r2SCAN+rVV10 with HSE06 band edges gives B incorporated on the Te sublattice (B_Te) in rhombohedral bismuth telluride in R-3m, #166 (6c lattice site, coordination shell of 3 Bi and 2 Te, mean distance 3.36 Å, best-case growth for forming this defect, boron chemical potential at 0 eV and tellurium at -0.45 eV with respect to their elemental values) (remark: not checked against measurements) a formation energy at the VBM for charge state +4 of 2.12 eV.

r2SCAN with HSE06 band edges gives Ag in an interstitial position (Ag_i) in BN (boron nitride) in F-43m, #216 (at the chemical-potential limit giving the lowest formation energy, Δμ(Ag) = 0 eV (elemental reference)) (remark: a lower state may be missing; not converged with the cell's size; an unsure finite-size correction; not checked against measurements) a formation energy at the VBM for charge state +3 of 15.60 eV, a formation energy at the VBM for charge state +2 of 15.81 eV and a formation energy at the VBM for charge state -3 of 34.63 eV.

r2SCAN with HSE06 band edges gives Ca incorporated on the Y sublattice (Ca_Y) in orthorhombic yttrium fluoride in Pnma, #62 (best-case growth conditions for incorporation, μ_Ca = -10.54 eV and μ_Y = -14.71 eV with the elemental standard states as zero) (remark: not checked against measurements) a formation energy at the VBM for charge state -1 of 3.25 eV and a defect formation energy at mid-gap of -1.87 eV.

r2SCAN with HSE06 band edges gives Hf incorporated on the Sr sublattice (Hf_Sr) in Aurivillius-phase strontium bismuth tantalate in Cmc2_1, #36 (best-case growth conditions for incorporation, μ_Hf = -6.91 eV and μ_Sr = -5.01 eV with the elemental standard states as zero) (remark: not checked against measurements) a formation energy at the VBM for charge state +2 of -3.59 eV and a defect formation energy at mid-gap of 0.18 eV.

r2SCAN with HSE06 band edges predicts that Ta in an interstitial position (Ta_i) in rhombohedral barium titanate in R3m, #160 (at the chemical-potential limit giving the lowest formation energy, Δμ(Ta) = 0 eV (elemental reference)) (remark: a lower state may be missing; the guest may have taken a host atom's site; not checked against measurements) has a formation energy at the VBM for charge state +4 of -8.53 eV and a defect formation energy at mid-gap of -0.61 eV.

r2SCAN with HSE06 band edges predicts that Ti in an interstitial position (Ti_i) in bixbyite lanthanum oxide (at the chemical-potential limit giving the lowest formation energy, Δμ(Ti) = -0.03 eV (elemental reference)) (remark: a lower state may be missing; an unsure finite-size correction; not checked against measurements) has a formation energy at the VBM for charge state +4 of -11.89 eV and a defect formation energy at mid-gap of -2.04 eV.

r2SCAN with HSE06 band edges predicts that F on P's site in zinc-blende GaP in F-43m (in the growth that favours it most, with chemical potentials relative to the elements of -3.88 eV for F and -1.05 eV for P) (remark: not checked against measurements) has a formation energy at the VBM for charge state -1 of 4.13 eV and a formation energy at the VBM for charge state -2 of 6.03 eV.

r2SCAN with HSE06 band edges gives Pb on Al's site in luzonite Ga3AlAs4 in P-43m (an ordered alloy, in the growth that favours it most, with chemical potentials relative to the elements of -0.18 eV for Pb and -1.24 eV for Al) (remark: not checked against measurements) a formation energy at the VBM for charge state +1 of 0.14 eV, a formation energy at the VBM for charge state 0 of 1.49 eV, a formation energy at the VBM for charge state -1 of 3.21 eV and a defect formation energy at mid-gap of 0.97 eV.

hybrid DFT (HSE06) gives Ag incorporated on the Si sublattice (Ag_Si) in ZrSiO4 (zirconium silicate) in I4_1/amd, #141 (each chemical potential set to the energy per atom of the pure element) (remark: not converged with the cell's size; not checked against measurements) a formation energy at the VBM for charge state +3 of 10.34 eV.

r2SCAN with HSE06 band edges predicts that Mo in an interstitial position (Mo_i) in Zn7MgSe8 in F-43m, #216 (ordered alloy, at the chemical-potential limit that minimizes the defect formation energy, μ_Mo = 0 eV referenced to the element) (remark: a lower state may be missing; an unsure finite-size correction; not checked against measurements) has a formation energy at the VBM for charge state +4 of 1.29 eV and a formation energy at the VBM for charge state +3 of 0.52 eV.

r2SCAN with HSE06 band edges gives vanadium incorporated on the Y sublattice in rhombohedral yttrium oxyfluoride (best-case growth conditions for incorporation, μ_V = -0.57 eV and μ_Y = -3.81 eV with the elemental standard states as zero) (remark: the defect may not keep this charge in a larger cell; an unsure finite-size correction; not checked against measurements) a formation energy at the VBM for charge state -4 of 25.12 eV.

r2SCAN+rVV10 with HSE06 band edges predicts that Pd incorporated on the Mo sublattice (Pd_Mo) in rhombohedral molybdenum disulfide (best-case growth conditions for incorporation, μ_Pd = -0.85 eV and μ_Mo = -2.79 eV with the elemental standard states as zero) (remark: the defect may not keep this charge in a larger cell; not checked against measurements) has a formation energy at the VBM for charge state +2 of 3.42 eV.